When MoCl5 adsorbed on a full inhibitor layer of 2,2,6,6-tetramethyl-3,5-heptanedione (enol) (bound by Hthd + OH* → C11H19O2* + H2O; 1.4 per nm²), less one molecule per cell, on amorphous SiO2 with 4.1 OH per nm² (1.45 nm² cell, gas at 10 Pa) is calculated with transition-state theory on r2SCAN+rVV10 (remark: not checked against measurements; one patch of a glass that a learned potential made; the slab has a lower form; with estimated vibrations), the log10 θeq of the intact molecule at 400 °C, neglecting reactions is -4.4.